Formula & System & Theory & Remark & Smallest bonded Co–Co distance [Å] & Upper end of the Co–Co bond-length range [Å] & Co–Si bond length to the adsorbate [Å] \\
\hline
bare Co(0001) slab & surface Co atom (bonded to 9 Co, and to Si of the adsorbate; 0.1 Å above the adsorbate-free surface's top heavy atom; one of 2 alike) beside reacted SiHMe3 (split into C3H9Si (on Co) and H (on Co)), adsorbed at an areal density of 1.19/nm² & r²SCAN+rVV10 & other products may be lower & 2.43 & 2.50 & 2.73 \\